According to r2SCAN+rVV10, a vacuum-separated ZrO2 (-101) slab containing 6 cation layers and constructed from the monoclinic structure (space group P21/c) (no adsorbates) (remark: not checked against measurements; the k-mesh can miss a band edge) has an ionization energy averaged over both surfaces of 6.75 eV, a depth of the conduction band minimum below the vacuum level, averaged over both faces of 2.36 eV and a computed VBM–CBM gap (counting any surface states) of 4.40 eV. According to r2SCAN+rVV10, a vacuum-separated HfO2 (001) slab containing 6 cation planes and constructed from the tetragonal structure (space group P42/nmc) ((a, b, c) = (3.6, 3.6, 5.2) Å for indexing, 2:1 F-for-O exchange on both faces, 1 O replaced per face per 25 Å² cell) (remark: not checked against measurements; the film left that phase as it relaxed, and what it became depends on the search; the k-mesh can miss a band edge) has an ionization energy averaged over both surfaces of 8.27 eV, a depth of the conduction band minimum below the vacuum level, averaged over both faces of 3.29 eV and a computed VBM–CBM gap (counting any surface states) of 4.97 eV. According to HSE06 on r2SCAN+rVV10 geometries, a free-standing (001) film of 6 cation layers cut from monoclinic (P21/c) Hf0.5Zr0.5O2 (Hf and Zr in alternate planes, with 2 HCl taken up on each face per 27 Å² cell) (remark: this method missed its lab check; sensitive to the arrangement of H; the k-mesh can miss a band edge) has a bulk-referenced IP of the surface with the higher vacuum energy of 9.80 eV and an ionisation energy I from bulk E_v at the face with lower E_vac of 9.63 eV.